* GaAl2N2P (Cm): HSE06 (remark: doubtful: it includes the strain energy of another functional's geometry) E_form -0.8 eV per atom
* SrAlInSnO6 (R3): r²SCAN E_form -2.4 eV per atom
* Ga2Al2P3Sb (C2): PBEsol E_form -0.4 eV per atom
* Pd5Sn (C2/m): AM05 E_form -0.4 eV per atom
* MoCuZn (P4mm): AM05 E_form 0.1 eV per atom
* InGa3P3As (Cm): PBEsol+D3(BJ) (remark: doubtful: it includes the strain energy of another functional's geometry) E_form -0.3 eV per atom
* MgZnMo2N4 (P-3m1): optB88-vdW (remark: doubtful: it includes the strain energy of another functional's geometry) E_form -1.0 eV per atom
* MgIn2 (P-62m): rev-vdW-DF2 (remark: doubtful: it includes the strain energy of another functional's geometry) E_form 0.0 eV per atom
* titanium(IV) telluride (Pbcn): optB86b-vdW (remark: doubtful: it includes the strain energy of another functional's geometry) E_form -0.6 eV per atom; vs expt.: TiTe2 (P-3m1): formation enthalpy -50.9 kcal/mol
* In5AlAs6 (P-4m2): optB86b-vdW (remark: doubtful: it includes the strain energy of another functional's geometry) E_form -0.2 eV per atom
* TaCu3 (Pm-3m): r²SCAN E_form 0.4 eV per atom
* TiMoN2 (Amm2): PBEsol E_form -1.2 eV per atom
* Pt6Al2B (Fm-3m): rev-vdW-DF2 (remark: doubtful: it includes the strain energy of another functional's geometry) E_form -0.5 eV per atom
* TiMoGe (I4/mmm): PBEsol E_form -0.5 eV per atom
* Bi4Se4IBr3 (Cm): r²SCAN+D3(BJ) E_form -0.7 eV per atom
* sodium indate (R3m): HSE06 E_form -1.7 eV per atom
* SnHgS2 (R-3m): RPA@r²SCAN E_form -0.4 eV per atom
* Cd3Hg3Se2S4 (Cm): HSE06 E_form -0.5 eV per atom
* Sc3Cu2Zn (P4/mmm): HSE06 E_form -0.3 eV per atom
* Ga3Al5As4P4 (R3m): PBEsol E_form -0.4 eV per atom
* HfMoSi2C4 (P3m1): PBEsol E_form 0.1 eV per atom
* Zn5S2SeTe2 (R3m): r²SCAN+D3(BJ)-ATM E_form -0.7 eV per atom
* BaSnAs (P2_1/m): SevenNet-0 (machine-learned potential) E_form -0.7 eV per atom
* Cu2In (Cmcm): LDA E_form 0.0 eV per atom; vs expt.: Cu2In (η, P63/mmc): formation enthalpy -24 kJ/mol